The point defect C_P in zinc-blende AlP (charge state -1, free-carrier scattering neglected, defect concentration 1 × 10²⁰ cm⁻³, T = 300 K, RTA) was studied in HSE06 (partly with r²SCAN force constants) + T-matrix and Boltzmann transport (remark: the same calculation in r2SCAN missed its lab check on dopants that give free carriers; the defect's scattering is probably a little low), where its phonon frequency at 50% cumulative lattice thermal conductivity equals 2.4 THz and its cutoff phonon mean free path for 50% accumulation of κ_lat equals 400 nm.
the reaction Mo(N(CH3)2)4* → Mo(N(CH3)2)3* + N(CH3)2* on Si-terminated hexagonal MoSi2(10-11) was studied in harmonic transition-state theory on RPBE//rev-vdW-DF2 (remark: the saddle has no imaginary mode on a rigid slab; further bonds break past the saddle), where its log10(k_rev/s⁻¹) at 300 °C, per site at unit coverages equals -2.9 and its base-10 logarithm of the reactive sticking coefficient at 300 °C equals -14.8.
Within DD-RSH-CAM, O on Se's site in 2H-MoSe2 (P63/mmc) is found to have an only stable charge state of 0.00 e.
Within r²SCAN+rVV10, the etch step (*O)3Si(OH) + HF(g) → (*O)2SiF(OH) + *OH (HF breaking the Si-O back bond) on amorphous SiO2 bearing 2.1 trimethylsiloxy groups and 2.1 OH groups per nm² (Si center with Si-O distances of 1.60, 1.61, 1.62 and 1.65 Å before reaction, 1.60 Å bond cleaved, 1.45 nm² simulation cell) (remark: one patch of a glass that a learned potential made; one site of one small amorphous model; charges from the smooth valence density) is found to have a total Bader charge of the gas-derived atoms at the transition state of -0.12 e and a net charge of the gas-derived atoms from Bader analysis of the adsorbed product state of -0.19 e.
Within transition-state theory on r²SCAN+rVV10, MoOCl4 adsorbed on bare amorphous Al2O3 (1.11 nm² cell, gas at 10 Pa) (remark: one patch of a glass that a learned potential made; the adsorbed molecule has a nearly broken bond) is found to have a log10 θ_mol,eq (fractional, non-reactive) at 250 °C of 0.0.
Within B3LYP-D4/C-PCM, the first transition state in the aqueous cleavage of the Ge-Ge bond of GeH(GeH3)(OH)-GeH3 (a cluster model of germanium) by water (3 further explicit waters, in pure water, direct path with no adduct; at this point: Ge-O forms and Ge-Ge breaks) is found to have an internuclear distance of the scissile Ge–Ge bond to the leaving group of 3.796 Å, an imaginary frequency magnitude of 41 cm^-1, a d(Ge–O) of the forming bond of 1.898 Å and a ∠(incoming group···central atom–leaving group) of 158 deg.
HI adsorbed on bare Mo(110) (coverage 0.89 per nm², intact) was studied in rev-vdW-DF2 (remark: the same calculation in r2SCAN+rVV10 missed its lab check; at best metastable, as a reacted form is lower in r2SCAN+rVV10), where its E_ad (negative values indicate attraction to the surface) equals -0.92 eV.
Within r²SCAN, a Zn atom (bonded to 4 O; 2.80 Å from the defect) at an O vacancy holding two H (charge +2; as one H on metal and a hydroxyl; the missing O was bonded to 3 In and 1 Zn; nearest metals Zn at 1.7 Å, In at 2.2 Å, In at 2.3 Å, In at 2.5 Å and Zn at 3.0 Å) in a-InGaZnO4 (remark: such values missed their lab check; a learned potential made the glass) is found to have a ⁶⁷Zn quadrupole coupling C_Q (eQV_zz/h) of 22.6 MHz and an EFG asymmetry parameter η of 0.40.
Within r²SCAN on HSE06 geometries, a nearest-neighbor F_i–Au_Si pair in diamond cubic Si (Fd-3m) (charge 0, spin 1, about Cs symmetry, nucleus: Si with 4 Si at 2.35 to 2.37 Å, 3.83 Å from the atom with the most spin, mean of 2 alike) (remark: the ground state is unsure; the isotropic part lacks core polarization) is found to have a ²⁹Si isotropic hyperfine coupling constant of -12.1 MHz and an anisotropic HF interaction constant b for ²⁹Si (defined by A∥ = a + 2b) of -0.27 MHz.
Within a collision-limit estimate on PBE0-D3(BJ), the gas-phase reaction GeCl3(OiPr) → GeCl2(OiPr) + Cl (remark: not checked against measurements) is found to have a log10 of the upper limit to the high-pressure-limit rate constant (s⁻¹) at 200 °C of -23.4, a log10 of the upper limit to the high-pressure-limit rate constant (s⁻¹) at 300 °C of -16.3 and a log10 of the upper limit to the high-pressure-limit rate constant (s⁻¹) at 400 °C of -11.3.
The reaction EtSH → C2H5S* + H* (by C-H scission; EtSH = ethanethiol) on pristine W(110) (supercell area of 1.13 nm²) was studied in r²SCAN+rVV10, where its d_TS(C–H) of the bond cleaved in the reaction equals 1.49 Å and its minimum possible magnitude of the transition state's imaginary frequency equals 1111 cm^-1.
Within r²SCAN, the point defect C_B in c-BN (charge state q = 0, spin S = 1/2) is found to have an on-site force constant of C along the softest direction of 19.5 eV/Å², an on-site force constant of C along the intermediate principal axis of 44.2 eV/Å² and a maximum principal value of the onsite force-constant tensor Φ_ii of the carbon atom of 44.2 eV/Å².
An H atom (neighbours Ga at 1.75 Å (which has 4 O); nearest O at 2.03 and 2.21 Å) at interstitial H (charge 0; as H on metal; nearest metals Ga at 1.8 Å, Ga at 2.2 Å, Ga at 2.6 Å, Ga at 2.8 Å and Ga at 3.4 Å) in a-Ga2O3 was studied in LAK on r²SCAN geometries (remark: a learned potential made the glass; this form is never the stable one in HSE06), where its isotropic hyperfine coupling a_iso(¹H) equals 948 MHz, its ¹H hyperfine interaction along the principal axis of weakest coupling equals 940 MHz, its intermediate-magnitude principal value of the ¹H hyperfine tensor equals 948 MHz and its principal ¹H hyperfine coupling constant of greatest magnitude equals 957 MHz.
The point defect Nb_Si in 4H-SiC (Si(k) site, total magnetization 0 μ_B (q = +1) and 1 μ_B (q = 0)) was studied in HISS (remark: such values missed their lab check), where its lattice relaxation energy in charge state +1, starting from the relaxed structure of charge state 0 equals 0.40 eV, its dimensionless Huang–Rhys coupling constant S for the defect relaxing in charge state +1 from its charge 0 geometry equals 6.8, its effective phonon energy ħΩ in charge state +1, along the +1/0 configuration coordinate equals 52 meV, its lattice relaxation energy in charge state 0, starting from the relaxed structure of charge state +1 equals 0.38 eV, its dimensionless Huang–Rhys coupling constant S for the defect relaxing in charge state 0 from its charge +1 geometry equals 6.7 and its effective phonon energy ħΩ in charge state 0, along the +1/0 configuration coordinate equals 49 meV.
Within ωB97X-D3(BJ), the transition state of the gas-phase reaction CoCp(CO)2 + Si(NH2)4 → Co(NH2)(CO)2 + Si(NH2)3(cyclo[CHCHCHCHCH]) (triplet path; second reactant: a molecular model of an amino group; surface modeled: silicon nitride) (remark: another of the model's groups binds in the highest saddle, which may lie too low) is found to have a bond-forming Si···C distance of 2.50 Å and a MBO of the forming Si–C bond of 0.39.
A vacancy of Ge in zinc-blende SiGe (F-43m) (an ordered alloy, charge -1, spin 1/2, about Cs symmetry, nucleus: Ge with 4 Si at 2.40 to 2.46 Å, 2.46 Å from the atom with the most spin) was studied in r²SCAN on HSE06 geometries (remark: a lower, rearranged state exists; the state is in doubt; the ground state is unsure), where its Voronoi spin population of the atom equals 0.051 electrons.
Within scalar-relativistic Hartree-Fock, a free pair of neutral zirconium and niobium atoms (pair energy minus the sum of the isolated-atom energies, lowest state found) (remark: not checked against measurements) is found to have an E_int at R = 0.7 Å of 812.3 eV, an E_int at R = 0.8 Å of 505.8 eV, an E_int at R = 0.9 Å of 315.5 eV, an E_int at R = 1 Å of 197.7 eV, an E_int at R = 1.1 Å of 124.2 eV and an E_int at R = 1.2 Å of 78.39 eV.
The reaction SiHCl3(g) → SiHCl2* + Cl* (dissociative adsorption) at the two atoms of one dimer (bare Si and bare Si) on otherwise H-covered Si(001)-2×1, with one Sb atom in the nearest like top site that isn't bonded to the site (no H on Sb, 2.36 nm² cell) was studied in transition-state theory on HSE06-D3(BJ)//r²SCAN+rVV10 (remark: r2SCAN+rVV10 missed its lab check on barriers), where its log10 of the reaction rate per free site in s⁻¹ from the gas at 1 Torr and 400 °C equals 3.7, its log10 of the reaction rate per free site in s⁻¹ from the gas at 1 Torr and 600 °C equals 3.2, its log10 of the reaction rate per free site in s⁻¹ from the gas at 1 Torr and 800 °C equals 2.9, its log10 of the reaction rate per free site in s⁻¹ from the gas at 1 Torr and 1000 °C equals 2.7, its log₁₀ of the first-order rate constant for reaction from the adsorbed state, in s⁻¹, at 400 °C equals 10.8 and its log₁₀ of the first-order rate constant for reaction from the adsorbed state, in s⁻¹, at 600 °C equals 11.0.
Within B2GP-PLYP-D3(BJ)//ωB97X-D3(BJ), the gas-phase dissociative ionization e⁻ + TaO(OMe)3 → Ta(OMe)3⁺ + O + 2 e⁻ (remark: not checked against measurements) is found to have a 0 K thermochemical limit for the reaction of 13.64 eV.
Within PBEsol, Y-substituted rutile TiO2 (8-f.u. supercell, 2 Y_Ti, 1 oxygen vacancy) (lowest-energy config. found, fully strained (101) epi film on SnO2, SG P1) (remark: not checked against measurements) is found to have a frequency of the lowest optical mode at Γ in the 23-atom cell without LO-TO splitting of 54 cm^-1 and a Gamma-point frequency of the top optical branch (23-atom cell, nonanalytic term omitted) of 801 cm^-1.
wurtzite Al0.75Sc0.25N doped with 8.33% La on the cation sites (single-domain (0001) epitaxial film, 0% biaxial strain, alloy modeled by one Al32Sc12La4N48 SQS) was studied in PBEsol (remark: the same calculation in r2SCAN+rVV10 missed its lab check), where its d33,f (clamped film, out-of-plane) equals 11.58 pm/V.
A Ga atom (bonded to 5 O; 3.32 Å from the defect) at interstitial H (charge +1; as a hydroxyl; nearest metals Ga at 2.5 Å, Ga at 2.5 Å, In at 2.6 Å, Ga at 2.9 Å and Ga at 3.3 Å) in amorphous In-Ga-Zn oxide (In:Ga:Zn = 1:2:1) was studied in r²SCAN (remark: not checked against measurements; a learned potential made the glass; without the cell's charged background, about 0.2 eV higher per unit of positive charge; with the core hole its sign may differ), where its Ga 1s binding energy shift in the initial-state approximation, relative to the Ga mean in the pristine film equals -0.10 eV and its ΔE_B(Ga 1s, initial state) with respect to the same site in the defect-free cell equals -0.05 eV.
A Zn atom (bonded to 4 O; 3.44 Å from the defect) at an O vacancy (charge +2; the missing O was bonded to 1 In and 2 Ga; nearest metals In at 2.2 Å, Ga at 2.2 Å, Ga at 2.3 Å, In at 3.4 Å and Zn at 3.4 Å) in amorphous oxide with a metal composition of In:Ga:Zn = 2:3:1 was studied in r²SCAN (remark: such values missed their lab check; a learned potential made the glass), where its ⁶⁷Zn quadrupole coupling C_Q (eQV_zz/h) equals 13.9 MHz and its EFG asymmetry parameter η equals 0.42.
the gas-phase dissociative ionization e⁻ + BMe2(OEt) → BMe(OEt)⁺ + CH3 + 2 e⁻ was studied in PBE0-D3(BJ)//ωB97X-D3(BJ) (remark: not checked against measurements), where its 0 K thermochemical limit for the reaction equals 9.88 eV.
Within LAK ΔSCF on r²SCAN geometries, an O atom (of a hydroxyl; neighbours In at 2.18 Å (which has 6 O), In at 2.30 Å (6 O), In at 2.42 Å (5 O); H at 0.972 Å; 0.97 Å from the defect) at interstitial H (charge -1; as a hydroxyl; nearest metals In at 2.7 Å, In at 2.8 Å, In at 2.9 Å, In at 3.0 Å and Zn at 3.1 Å) in amorphous oxide with a metal composition of In:Ga:Zn = 3:1:1 (remark: a learned potential made the glass; metals trap two of the electrons, and in HSE06 such forms are almost never as stable as charge +1; includes a lasting rearrangement of the glass; without the cell's charged background, about 0.2 eV higher per unit of positive charge) is found to have an O 1s core-level binding energy shift relative to the O average in the defect-free film of 0.98 eV.
Within rev-vdW-DF2, the reaction RuCp2* + H* → Ru(Cp)* + CpH* on Al-terminated RuAl(100) (remark: this method puts whole depositions too far uphill) is found to have a Δ_rE for separately adsorbed species of -1.95 eV.
cyclo[C(CHCH2)CHCHCHCHCH]_ad + O_ad → cyclo[C(CHCH)CHCHCHCHCH]_ad + OH_ad on the (0001) surface of Ru was studied in optB88-vdW//rev-vdW-DF2 (remark: not checked against measurements), where its Δ_rE for separately adsorbed species equals 0.54 eV.
Ag adatom on free-standing O-doped 1H-MoS2 monolayer (one upper-face S replaced by O) (where the adatom comes to rest from above, 2D periodic sheet model with 81 atoms) was studied in HSE06+rVV10 on r²SCAN+rVV10 geometries, where its HOMO energy relative to the vacuum level on the atom's side equals -4.58 eV and its lowest unoccupied level relative to vacuum on the atom side equals -4.16 eV.
orthorhombic (oIII, Pca2_1) Hf0.25Zr0.75O2 with 1.56% of its oxygen sites left vacant without charge compensation (unstressed, a single quasi-random Zr24Hf8O63 supercell, uniform P reversal in which polar and spacer layers trade places) was studied in r²SCAN+rVV10, where its V/N_cation at the transition state equals 33.72 Å3 and its calculated bandgap (at the transition state) equals 1.62 eV.
Within ωB97M-V/SMD//B3LYP-D4 with 12 explicit outer waters, [Ca(H2O)8]2+ (solvent: water) (singlet, square-antiprismatic coordination) is found to have a total charge on the outer waters from IAO population analysis of 0.48 e.
gas-phase elimination of an atomic oxygen anion from IrO2F⁻ to leave IrOF was studied in ωB97M-V//ωB97X-D3(BJ) (remark: not checked against measurements), where its fragmentation energy at 0 K equals 5.35 eV.
Within PBEsol, the band of the antisymmetric deformation of CH3 bonded to C (mixed with the antisymmetric deformation of CH3 bonded to N; scissor of CH2 bonded to C and N; 10 modes per cell) at the reacting site after the step Hf(NEtMe)4 → Hf(NEtMe)3* + NEtMe* on clean β-Si3N4(0001) surface (simulation cell of 1.5 nm²) (remark: not checked against measurements; the product may have lower forms; rough, from few k-points) is found to have an IR intensity per cell summed over both in-plane directions of 140 km/mol.